Task: estimate the rev-vdW-DF2//r²SCAN+rVV10 result for the etch step (*O)2SiF2 + HF(g) + H2O(g) → (*O)SiF3 + *OH + H2O(g) (HF breaking the Si-O back bond, with H2O as the proton's relay; once the site has reacted with 1 HF) on α-cristobalite SiO2(101) at 4.9 NH2/nm² (1.63 nm² supercell) (remark: not checked against measurements; a better way to the gas may need less; the surface is metastable, as it has a lower form).
Answer: desorption energy of the gaseous product 0.60 eV

Task: estimate the rev-vdW-DF2 result for an ordered monolayer of the amine C12H27N (R-NH2 → RNH2*, R = dodecyl) on pristine (111) facet of Al (3.63 × 10¹⁴ molecules/cm², 1 per cell) (remark: this kind of calculation missed its lab check).
Answer: monolayer thickness (from the uncoated surface's top atom to the molecules', not counting H) 12.3 Å

Q: What does CCSD(T)//ωB97X-D3(BJ) give for the gas-phase dissociation BMe2(OCH2CF3) → BMe2 + OCH2CF3 (remark: not checked against measurements)?
A: The bond dissociation energy at 0 K is 5.99 eV.

Task: estimate the r²SCAN on r²SCAN+rVV10 geometries result for a Ti atom (bonded to 4 N, and to N of the surface) of intact adsorbed Ti(NMe2)4 on bare β-Si3N4(0001) (coverage 0.67 per nm²) (remark: the surface is metastable, as it has a lower form; at best metastable, as a reacted form is lower).
Answer: Bader charge of Ti (ground state) 2.01 e

Task: estimate the r²SCAN+rVV10 result for non-polar orthorhombic (Pbcn) Hf0.5Zr0.5O2 with Se on 1.56% of the anion sites (fully relaxed, single Hf16Zr16O63Se SQS) (remark: not checked against measurements).
Answer: energy relative to the polar Pca21 phase 60.5 meV per formula unit

Task: estimate the r²SCAN on HSE06 geometries result for the La_Al–Y_Al complex in alpha-Al2O3 (charge +1, spin 1/2, about C1 symmetry, nucleus: O with 2 Al at 1.88 to 1.95 Å, 1 O at 2.12 Å, 1 La at 2.20 Å and 1 Y at 2.26 Å, 2.12 Å from the atom with the most spin) (remark: in a test radical the isotropic part was over 25% off the all-electron value).
Answer: isotropic ¹⁷O hyperfine coupling a -83.8 MHz and axial ¹⁷O hyperfine coupling b (A∥ = a + 2b) -65.0 MHz

Task: estimate the hybrid DFT (HSE06) result for an intact Hf–O bond close to the HfO2/Ge(001) interface (1.8 Å into the amorphous HfO2 from interface 1, the upper (001) face of Ge against HfO2, total charge 0, reaction: among the atoms of Hf-O + H2O, a step that breaks Ge-Ge, O-Hf, O-Hf, Hf-O and O-H and forms Ge-O, Hf-O, Hf-O and O-H) (remark: one path at one site in one model; a more direct path may be much lower; an end point may not be fully relaxed; r2SCAN's zero-point terms may not suit the hybrids; not checked against measurements).
Answer: energy of the transition state relative to the neutral site alone and H2O in the gas 1.11 eV

Task: estimate the r²SCAN with HSE06 band edges result for the Ge_Sb defect in Al8 As7 Sb1 in F-43m (ordered alloy, under the most favorable growth conditions for the defect, Δμ_Ge = 0 eV and Δμ_Sb = -0.54 eV relative to the elemental phases) (remark: not checked against measurements).
Answer: formation energy with Fermi level at valence band top (charge 0) 0.87 eV, formation energy with Fermi level at valence band top (charge -1) 1.08 eV and formation energy with Fermi level in mid gap 0.26 eV

Q: What does r²SCAN+rVV10 give for the etch step (*Si)(*SiH)2Si• + Br2(g) → (*Si)(*SiH)2SiBr + Br(g) (the dangling bond taking Br from Br2) on Si(110):H (1 H per top Si) (1.25 nm² supercell) (remark: this method missed its lab check on barriers; no saddle was found; semilocal DFT tends to lower or remove radicals' barriers)?
A: The activation barrier (from the start of the path) is 0.00 eV and the overall barrier (largest rise from any state to a later one, desorption included) is 0.50 eV.

Q: What does r²SCAN ΔSCF give for a Zn atom (neighbours O at 1.79, 1.82 and 2.11 Å; nearest metal Zn at 3.02 Å; 2.32 Å from the defect) at an O vacancy (charge +2; the missing O was bonded to 5 Zn; nearest metals Zn at 2.3 Å, Zn at 2.3 Å, Zn at 2.4 Å, Zn at 2.6 Å and Zn at 2.7 Å) in amorphous oxide of Ga and Zn in the atomic ratio 1:5 (remark: not checked against measurements; a learned potential made the glass; includes a lasting rearrangement of the glass; without the cell's charged background, about 0.2 eV higher per unit of positive charge)?
A: The core-level Zn 2p binding-energy shift (relative to its element's mean in the defect-free film) is 0.95 eV.

Q: What does LC-ωPBE-D3(BJ)/SMD//B3LYP-D4 give for the aqueous cleavage of the Si-N bond of Si(OPO(OH)2)(OH)2-NHSiH3 (a cluster model of nitride in phosphoric acid) by HF with H3PO4 (1 M pre-complexed etchant, +3 explicit H2O, associative route) (remark: this method missed its lab check)?
A: The Gibbs energy of the reactant complex relative to the separated reactants (25 °C) is -5.6 kJ/mol, the Gibbs energy of the first transition state relative to the separated reactants (Si-O forms, 25 °C) is 15.9 kJ/mol, the Gibbs energy of the first intermediate relative to the separated reactants (adduct, 25 °C) is -21.1 kJ/mol, the Gibbs energy of the second transition state relative to the separated reactants (Si-F forms and H transfer, 25 °C) is 10.4 kJ/mol, the Gibbs energy of the second intermediate relative to the separated reactants (adduct, 25 °C) is -50.3 kJ/mol and the Gibbs energy of the third transition state relative to the separated reactants (Si-O breaks, 25 °C) is 3.2 kJ/mol.

Task: estimate the rev-vdW-DF2 result for an ordered monolayer of the carboxylic acid C7HF5O2 (R-COOH → RCOO* + ½ H2, R = pentafluorophenyl) on bare Pt(111) (remark: not checked against measurements; a small difference, which magnifies errors).
Answer: reaction energy per added molecule (on going from 3.00 to 3.75 per nm², negative if favourable) -1.4 eV and reaction energy per added molecule (on going from 3.75 to 4.28 per nm², negative if favourable) -1.0 eV

Q: What does r²SCAN + T-matrix and Boltzmann transport give for the Ti_i defect in 4H-SiC (4H, Q = +2, 2 unpaired e⁻, carrier–phonon scattering omitted, 1e20 cm⁻³ defects) (remark: this method missed its lab check on dopants that give free carriers; the defect's scattering is probably a little low; leaves out scattering by the defect's spin or reorientation)?
A: The mean phonon-defect scattering rate from the force-constant change alone (2 THz) is 0.078 ns⁻¹, the mean phonon-defect scattering rate from the force-constant change alone (3 THz) is 0.46 ns⁻¹, the mean phonon-defect scattering rate from the force-constant change alone (4 THz) is 1.7 ns⁻¹, the mean phonon-defect scattering rate from the force-constant change alone (6 THz) is 19 ns⁻¹, the mean phonon-defect scattering rate from the force-constant change alone (8 THz) is 110 ns⁻¹ and the mean phonon-defect scattering rate from the force-constant change alone (12 THz) is 170 ns⁻¹.

Task: estimate the RPBE result for B diffusion along the Σ3 (110) twist grain boundary in bcc W (remark: the same calculation in r2SCAN missed its lab check).
Answer: activation energy including any defect formation (along [1-12]) 1.90 eV, activation energy including any defect formation (along [1-1-1]) 2.40 eV, activation energy in the easiest direction minus the bulk's 0.33 eV and activation energy in the easiest direction minus the bulk's, plus the segregation energy -1.17 eV

Q: What does hybrid DFT (HSE06) give for As on N's site next to Fe on Ga's site in wurtzite GaN in P63mc (charge +1, spin 2, about C3v symmetry, nucleus: N with 4 Ga at 1.97 to 2.00 Å, 2.66 Å from the atom with the most spin) (remark: may be spin-contaminated)?
A: The net p spin on the atom (in its PAW sphere) is 0.016 electrons.

Task: estimate the optB88-vdW//rev-vdW-DF2 result for the reaction SiHCl3* → SiCl3* + H* on Rh(100) (remark: the same calculation in rev-vdW-DF2 missed its lab check; it probably has a faster way to split; the saddle is mainly another motion than the bond's breaking).
Answer: activation barrier from the adsorbed reactant 0.12 eV and energy of the transition state relative to the gas-phase reactant -0.58 eV

Task: estimate the RPBE//rev-vdW-DF2 result for the reaction MoCl4* + Si* → MoCl3* + SiCl* on Mo(321) precovered with 5.4 Si per nm² (1.11 nm² cell).
Answer: energy of the transition state less that on the clean surface, both relative to the gas 1.92 eV

Task: estimate the harmonic transition-state theory on RPBE//rev-vdW-DF2 result for bond scission in Co(CO)3(NO)* to give Co(CO)2(NO)* and CO* on Si-terminated CoSi2(111) with a pre-existing Co adlayer of 5.4 atoms per nm² (1.12 nm² surface supercell) (remark: no saddle was found on the path; may be too fast, as any rise to the separated fragments isn't counted).
Answer: log10 of the reaction probability per collision from the gas (300 °C) 0.0

Q: What does r²SCAN on HSE06 geometries give for the La_Hf–H_i complex in Hf1 O4 Zr1 in Pc (polar orthorhombic phase, Hf and Zr in alternate (001) planes, charge +1, spin 1/2, about C1 symmetry, nucleus: La with 8 O at 2.30 to 2.94 Å and 1 H at 2.92 Å, part of the defect, 2.31 Å from the atom with the most spin) (remark: a lower, rearranged state exists)?
A: The net spin on the atom (in its Voronoi cell) is 0.033 electrons.

Task: estimate the ωB97X-D3(BJ) result for the transition state of the gas-phase protolysis RuO(OH)2F2 + H2O → RuO(OH)3F + HF (singlet path).
Answer: magnitude of the imaginary frequency 588 cm-1 and total Hirshfeld charge on the first reactant's atoms -0.07 e

Q: What does DFT (r2SCAN) give for a Ga atom (with a share of the trapped electrons; neighbours O at 1.88, 1.95 and 1.95 Å; nearest metal In at 3.01 Å; 1.35 Å from the defect) at an O vacancy (charge 0; the missing O was bonded to 1 In and 2 Ga; nearest metals Ga at 1.3 Å, In at 1.9 Å, Ga at 2.0 Å, Zn at 3.3 Å and Ga at 3.4 Å) in In-Ga-Zn oxide (amorphous, 1:4:1 metal atomic ratio) (remark: such values missed their lab check; a learned potential made the glass; the sign means little, as η is near 1)?
A: The quadrupole coupling C_Q of ⁷¹Ga is -17.1 MHz and the field-gradient asymmetry η is 1.

Task: estimate the rev-vdW-DF2 result for the band of the Hf-Cl stretch of Cl bonded to Hf (one mode per cell) at the reacting site after the step O-H* + O-HfCl3* → (O)2HfCl2* + HCl (earlier: HfCl4 binds at O-H and loses Cl as HCl) on amorphous HfO2 surface model (OH coverage = 6.7 nm⁻²) (1.2 nm² supercell) (remark: one small patch, and a learned potential made the glass; the product may have lower forms).
Answer: mean length of the stretching bonds 2.426 Å

Task: estimate the PBEsol on r²SCAN geometries result for vacancy-mediated migration of Pd in C1 Zr1 in Fm-3m (on the Zr sublattice, in a pair with one Zr vacancy) (remark: the same calculation in r2SCAN missed its lab check; a lower path may be missing).
Answer: activation energy of diffusion at a fixed vacancy concentration 1.88 eV

Q: What does optB88-vdW//rev-vdW-DF2 give for SiH2C(CH3)(NCH3)2 on a NiSi(010) surface terminated by both Ni and Si atoms (indexed with b < a < c) (remark: the same calculation in rev-vdW-DF2 missed its lab check)?
A: The formation energy (against CH4(g), NH3(g), SiH4(g) and H2(g)) is 1.93 eV.

Q: What does PBEsol on r²SCAN+rVV10 geometries give for a free-standing α-PbO2-type (Pbcn) GeO2(001) slab with 8 cation layers (indexed with a = 4.3 Å, b = 5.3 Å, c = 4.8 Å, no adsorbates) (remark: not checked against measurements)?
A: The surface energy (mean of both faces) is 1.2 J/m² and the energy relative to the bulk rutile (P42/mnm) phase is 317.6 meV per cation.

Task: estimate the hybrid DFT (HSE06) result for a Si dangling bond (backed by three C) with added SH near the interface of nitrided SiO2 on the polar faces of 4H-SiC (0.7 Å into 4H-SiC from interface 1, Si face (0001) of 4H-SiC against nitrided SiO2) (remark: one site in one model; shallow levels aren't counted; a lower structure may be missing; its depth differs with its charge).
Answer: stable charge across the gap of 4H-SiC 0.00 e

Q: What does hybrid DFT (HSE06) give for the Hf_Y–Hf_Y complex in cubic Y2O3 in Ia-3 (charge -1, spin 1/2, on the Y site with 6 O at a mean 2.28 Å and the Y site with 6 O at a mean 2.28 Å, about C1 symmetry, nucleus: Y with 6 O at 2.27 to 2.39 Å, with the most spin)?
A: The net spin on the atom (in its Voronoi cell) is 0.171 electrons, the net s spin on the atom (in its PAW sphere) is 0.008 electrons, the net p spin on the atom (in its PAW sphere) is 0.028 electrons, the net d spin on the atom (in its PAW sphere) is 0.075 electrons and the net f spin on the atom (in its PAW sphere) is 0.004 electrons.

Task: estimate the PBEsol ΔSCF on r²SCAN+rVV10 geometries result for a surface F atom (bonded to Al; 0.1 Å below the adsorbate-free surface's top heavy atom; one of 5 alike) beside intact adsorbed pyridine on F/AlN(0001) at θ = 0.75 F per surface Al (surface coverage 1.00 nm⁻²) (remark: its lab check passed, but had no case like this; the slab has an unscreened polarization field; the slab's own field lowers the top's lines by roughly 0.55 eV against the substrate's; a bond of the surface opens).
Answer: core-level F 1s binding energy (from the vacuum level of the adsorbate-free surface, calibrated to one measured line) 690.21 eV

Q: What does r²SCAN+rVV10 give for an unsupported 6-cation-layer (100) slab cleaved from ferroelectric o-ZrO2 (Pca21) (polar c axis, 1×2 surface cell (51 Å²), unpassivated, 1 Ba_Zr + 1 V_O per cell, Ba in the subsurface (second) cation layer) (remark: not checked against measurements; includes a lasting rearrangement of the host)?
A: The solution energy (taking up rock-salt BaO and giving off monoclinic ZrO2) is 0.901 eV per Ba and the change on doping in the vacuum-level step (face near the dopants minus far face) is 0.00 eV.

Task: estimate the r²SCAN with a full core hole result for an O atom (of a hydroxyl; neighbours Zn at 1.94 Å (which has 4 O), Zn at 2.08 Å (4 O), Zn at 2.20 Å (4 O); H at 0.968 Å; 0.97 Å from the defect) at interstitial H (charge +1; as a hydroxyl; nearest metals Zn at 2.3 Å, Zn at 2.4 Å, Zn at 2.4 Å, Zn at 2.6 Å and Ga at 3.6 Å) in amorphous oxide of Ga and Zn in the atomic ratio 1:1 (remark: such values missed their lab check; a learned potential made the glass).
Answer: shift of the onset of the O K-edge absorption (relative to the same atom without the defect) 1.60 eV and shift of the centroid of the O K-edge absorption (relative to the same atom without the defect) 0.89 eV

Q: What does RPBE give for an O vacancy near the interface of SiO2 on Si0.5Ge0.5(001) strained to Si (0.9 Å into the Si0.5Ge0.5 from interface 1, total charge 0, reaction: among the atoms of Si-Si + NH3, a step that breaks N-H and forms Si-H) (remark: one path at one site in one model; not checked against measurements)?
A: The energy of the initial state relative to the neutral site alone and NH3 in the gas is 0.44 eV and the energy of the final state relative to the neutral site alone and NH3 in the gas is 0.34 eV.

Task: estimate the DFT (LDA) result for charge-compensated Gd-doped tetragonal HfO2 (P42/nmc) with Gd on 6.25% of cation sites and vacancies on 1.56% of O sites (+3% biaxial strain relative to the polar phase's (001) plane, lowest-energy orientation for this phase, one Hf30Gd2O63 SQS cell) (remark: the same calculation in r2SCAN+rVV10 missed its lab check; the tetragonal cell is distorted, and is tetragonal only on average).
Answer: energy relative to the polar Pca21 film 1.3 meV per formula unit